Simulation summary

| Compound | Space group | Theory | Shear modulus [GPa] | Young's modulus [GPa] | Poisson ratio | Density [g/cm³] | Hydrostatic bulk modulus [GPa] | Universal anisotropy index |
|---|---|---|---|---|---|---|---|---|
| CsMgScF6 | Imma | r²SCAN | 32.4 | 80.1 | 0.24 | 3.57 | 50.2 | 0.05 |